{"formula": "I/4H-SiC(11-20) at 1.9 I per nm², starting from the bare surface", "case": "1.07 nm² cell", "xc": "HSE06//r2SCAN+rVV10", "remark": "r2SCAN+rVV10 missed its lab check on level shifts", "valence-band maximum (VBM) of the upper half-slab on the absolute vacuum scale [eV]": -5.79, "E_LUMO − E_vac for the upper half of the slab [eV]": -4.23}
{"formula": "fluorinated α-Al2O3(0001), with 15.3 bridging F per nm², after adsorbing 4.4 HF per nm²", "case": "1.37 nm² cell", "xc": "HSE06//r2SCAN+rVV10", "remark": "a rebuilt layer, which a real surface needn't reach", "valence-band maximum (VBM) of the upper half-slab on the absolute vacuum scale [eV]": -9.92, "E_LUMO − E_vac for the upper half of the slab [eV]": -1.77}
{"formula": "Ge(111) bearing one H per top Ge atom, following adsorption of 6.4 H per nm²", "case": "1.25 nm² cell", "xc": "HSE06//r2SCAN+rVV10", "remark": "a rebuilt layer, which a real surface needn't reach; r2SCAN+rVV10 missed its lab check on level shifts", "valence-band maximum (VBM) of the upper half-slab on the absolute vacuum scale [eV]": -4.78, "E_LUMO − E_vac for the upper half of the slab [eV]": -3.46}
{"formula": "initially bare diamond(100), with symmetric dimers (2×1), after adsorbing 15.8 HF per nm²", "case": "1.01 nm² cell", "xc": "HSE06//r2SCAN+rVV10", "remark": "r2SCAN+rVV10 missed its lab check on level shifts; r2SCAN+rVV10's magnetism here may be an artefact", "valence-band maximum (VBM) of the upper half-slab on the absolute vacuum scale [eV]": -7.72, "E_LUMO − E_vac for the upper half of the slab [eV]": -1.59}